First-principles data

| crystal | symmetry | functional | calculated band gap [eV] |
|---|---|---|---|
| Ga7P3As3Sb | R3m | HSE | 0.57 |
| LaYCu2In6 | Amm2 | HSE | 0.00 |